First-principles data

single Mg impurity on a lattice site in the uppermost plane of the stepped (211) surface of Rh by BEEF-vdW on rescaled rev-vdW-DF2 geometries (remark: the same calculation in rev-vdW-DF2 missed its lab check on pure metals) => reaction energy ΔE for host + Mg(s) → Mg-substituted host + Rh(s) -1.64 eV, energy of segregation from the corresponding site 4.5 Å deep to this site (negative if favorable) -0.96 eV